| Compound | Space group | Functional | Mean distance from the Zn site to its 5 nearest neighbours [Å] |
|---|---|---|---|
| alpha-Zn2V2O7 | C2/c, no. 15 | r2SCAN | 2.019 |
| ZnSnGeO5 | C2/c, no. 15 | r2SCAN | 2.110 |
| Zn2LuSbO6 | C2/m, no. 12 | r2SCAN | 2.135 |